crystal, symmetry, system, theory, remark, result, experiment
As2S2Se, "R3m, rhombohedral", lattice fixed to that of Sb2S2Se, v2-sregTM, -, calculated band gap 0.30 eV, "unstrained As2S2Se (amorphous): optical gap 1.79 eV (298 K, glass; edge at 15% transmission, 0.178 cm thick (absorption about 8 cm-1), optical transmission)"
Cd3ZnS4, P-43m, at 6 GPa, Stillinger-Weber (force field), -, volume 21.6 Å³ per atom, -
HfTi2SnC4, "P3m1, trigonal", -, BEEF-vdW, doubtful, electron effective mass 0.94 electron masses, -
KGaS2, "I4/mcm, tetragonal", -, HSE, -, calculated smallest direct gap 4.141 eV, -
MoZnSb, "I4mm, tetragonal", -, PET-OMAD-S (machine-learned potential), -, volume 16.7 Å³ per atom, -
CsSnCl3, "Pnma, orthorhombic", -, GGA-PBEsol, -, hole mass (harmonic mean over directions) 2.817 m_e; shear modulus (Hill average) 7.79 GPa; Young's modulus (Hill average) 20.29 GPa; highest zone-centre vibration of the computed cell 269.3 cm⁻¹; Poisson's ratio (Hill average) 0.302; longitudinal speed of sound in a polycrystal 2.678 km/s, -
MoVSi, "P4/nmm, tetragonal", -, SCAN, -, formation energy -0.38 eV per atom, -
MnIn, "P6/mmm, hexagonal", -, HSE, -, density of states within about 0.2 eV of the Fermi level 0.445 states/eV per atom; spin polarisation near the Fermi level -26.04 %; largest spin moment on one atom 4.250 μB, -